First-principles data

r²SCAN predicts that a (111) slab of hafnium copper silicide (HfCuSi₂) in P4/nmm has a surface energy σ of 1.65 J m⁻². r2SCAN+D4 gives a (010)-oriented VSe₂I₂ surface in C2/m a surface energy σ of 0.16 J m⁻². r2SCAN+rVV10 gives a (110) slab of potassium calcium chloride (K₃Ca₂Cl₇) in I4/mmm (remark: perhaps lowered by a distortion) a surface energy σ of 0.30 J m⁻². RPBE gives a (312̄) slab of In₂Sn₅Bi₂ intermetallic in C2/m a surface energy σ of 0.16 J m⁻².